DFT results

- Au1 O1 Sc3 (space group I4/mcm): r2SCAN elastic constant (C11) 208 GPa, elastic constant (C12) 61.2 GPa, elastic constant (C13) 83.8 GPa, elastic constant (C33) 219 GPa, elastic constant (C44) 75.8 GPa, elastic constant (C66) 74.4 GPa